Calculated properties

At the SCAN level, Al2In3ScN6 (Cm) shows a theoretical E_g of 1.57 eV.